{"formula": "CrPd₄Au", "sg": "C2/m", "xc": "DFT-r2SCAN", "elastic stiffness constant C11 [GPa]": 257, "elastic stiffness constant C12 [GPa]": 137, "elastic stiffness constant C13 [GPa]": 111, "elastic stiffness constant C22 [GPa]": 249, "elastic stiffness constant C23 [GPa]": 115, "elastic stiffness constant C33 [GPa]": 274}
{"formula": "Fe₂Ni", "sg": "Pnma", "xc": "DFT-r2SCAN", "elastic stiffness constant C11 [GPa]": 269, "elastic stiffness constant C12 [GPa]": 183, "elastic stiffness constant C13 [GPa]": 95.4, "elastic stiffness constant C22 [GPa]": 194, "elastic stiffness constant C23 [GPa]": 184, "elastic stiffness constant C33 [GPa]": 275}